First-principles data

1. amorphous phase of InGaZnO4 (3 K/ps quench), In atom (bonded to 5 O; 2.78 Å from the defect) at interstitial H (charge +1; as a hydroxyl; nearest metals Zn at 2.4 Å, Zn at 2.5 Å, In at 2.6 Å, In at 2.8 Å and Ga at 3.3 Å): DFT-r2SCAN (remark: not checked against measurements; a learned potential made the glass; without the cell's charged background, about 0.2 eV higher per unit of positive charge; with the core hole its sign may differ) initial-state In 1s binding-energy shift (relative to its element's mean in the defect-free film) 0.58 eV, initial-state In 1s binding-energy shift (relative to the same atom without the defect) 0.34 eV